compound & space group & case & functional & remark & result \\
\hline
orthorhombic WMn2AlB4 & Pmmm & - & HSE12s & doubtful & bulk modulus K 161 GPa \\
Pt2B & Pnnm & - & DFT-PBEsol & - & E_form -0.3 eV/atom \\
orthorhombic MnFeCo20Pt2 & Amm2 & - & DFT-PBEsol & doubtful: the cells may be in different spin or electronic states, so their differences needn't come from the stated change & magnetic moment 1.5 Bohr magnetons per atom \\
cubic titanium monosilicide & P213 & same cell size and shape as MnSi & LDA (VWN) & - & density of states N(E) averaged over approximately E_F ± 0.2 eV 0.739 states/eV per atom \\
tetragonal pentaerythritol (C5H12O4) & - & under 2 GPa & MS-B86bl & - & directionally averaged hole effective mass (harmonic mean) 2.811 mₑ \\
trigonal CaLaPd2As2 & P-3m1 & same cell size and shape as BaLaPd2As2 & DFT-PBEsol & - & average nearest-neighbour interatomic distance 2.764 Å; mean distance between the calcium site and the 12 closest atoms 3.332 Å \\
CH8N4O4Te & P-1 & +2% biaxial strain in the (100) plane & rVV10 & doubtful & directionally averaged hole effective mass (harmonic mean) 3.062 mₑ \\
triclinic Hg4Zn4SeSTe6 & P1 & (001) biaxial strain, ε = +1.2% & DFT-HSE06 & - & theoretical E_g (direct) 0.591 eV \\